Calculated properties

r²SCAN shifted to the HSE06 gap predicts that trigonal TlCr₂RhO₈ in P-3m1, trigonal has a n_o(589 nm) of 2.87 and a refractive index along the c axis at 589 nm of 2.44. r²SCAN+rVV10 shifted to the HSE06 gap predicts that monoclinic C₈H₆O₅Pb in P2₁/c, monoclinic has an index of refraction for b-polarized light (589 nm) of 1.75, a n(589 nm) at 16° from c of 1.93 and a principal refractive index at 589 nm (35° from a) of 2.12. r²SCAN+rVV10 shifted to the HSE06 gap gives monoclinic PbGa₂Br₈ in C2/m, monoclinic an index of refraction for b-polarized light (589 nm) of 1.91, a n(589 nm) at 23° from c of 1.99 and a principal refractive index at 589 nm (17° from a) of 2.02. r²SCAN+rVV10 shifted to the HSE06 gap gives rhombohedral Mg₃SnCl₈ in R-3m, rhombohedral a n_o(589 nm) of 1.91 and a refractive index along the c axis at 589 nm of 1.84. r²SCAN+rVV10 shifted to the HSE06 gap predicts that triclinic C₁₄H₁₁FN₂OS in P-1, triclinic has a principal refractive index at 589 nm (44° from a) of 1.61, a n(589 nm) at 31° from c of 1.95 and a principal refractive index at 589 nm (46° from a) of 2.05. r²SCAN+rVV10 shifted to the HSE06 gap gives C14H8Mn2MoN12 in P-1 a refractive index n at 20° from [010] (λ = 589 nm) of 1.74, a n(589 nm) at 14° from c of 1.84 and a principal refractive index at 589 nm (32° from a) of 1.87. r²SCAN+rVV10 shifted to the HSE06 gap gives tetragonal K₄Ru₂OBr₁₀ in I4/mmm, tetragonal a n_o(589 nm) of 2.23 and a refractive index along the c axis at 589 nm of 6.48. r²SCAN shifted to the HSE06 gap+SOC predicts that monoclinic C₂H₅BrN₆PbS in P2₁/c, monoclinic has a n(589 nm) at 17° from c of 2.03, an index of refraction for b-polarized light (589 nm) of 2.10 and a principal refractive index at 589 nm (33° from a) of 2.12. r²SCAN shifted to the HSE06 gap gives orthorhombic K₂ZnSi in Cmcm, orthorhombic a refractive index at 589 nm for light polarized along a of 3.04, an index of refraction for b-polarized light (589 nm) of 4.53 and a refractive index along the c axis at 589 nm of 4.95. r²SCAN+U+rVV10 shifted to the HSE06 gap gives monoclinic CsTlFe₂Cl₈ in C2/m, monoclinic a principal refractive index at 589 nm (23° from a) of 1.82, an index of refraction for b-polarized light (589 nm) of 1.85 and a n(589 nm) at 26° from c of 1.88. r²SCAN+U+rVV10 shifted to the HSE06 gap gives monoclinic Sn₂VI₆ in C2/m, monoclinic a n(589 nm) at 37° from c of 2.66, an index of refraction for b-polarized light (589 nm) of 2.76 and a principal refractive index at 589 nm (51° from a) of 2.79. r²SCAN+rVV10 shifted to the HSE06 gap predicts that triclinic C₂₄H₃₄N₂O₁₂ in P-1, triclinic has a principal refractive index at 589 nm (46° from a) of 1.59, a principal refractive index at 589 nm (52° from a) of 1.69 and a refractive index n at 25° from [010] (λ = 589 nm) of 1.81.